{"compound": "gallium nitride (GaN)", "system": "Ca–Zn complex (Ca_Ga–Zn_Ga), charge -1, spin 1/2, about Cs symmetry, nucleus: N with 3 Ga at 1.91 to 1.92 Å and 1 Zn at 2.00 Å, 3.11 Å from the atom with the most spin, mean of 2 alike", "method": "PBEsol on HSE06 geometries", "isotropic ¹⁴N hyperfine coupling a [MHz]": 2.14, "axial ¹⁴N hyperfine coupling b (A∥ = a + 2b) [MHz]": 2.33, "quadrupole coupling eQVzz/h of ¹⁴N [MHz]": -0.62, "net spin on the atom (in its Voronoi cell) [electrons]": 0.045}